r2SCAN meta-GGA predicts that the (1 1 0) facet of tetragonal ZnAl [No. 123] (slab thickness = 11.9 Å) has a surface energy of 1.03 J m⁻².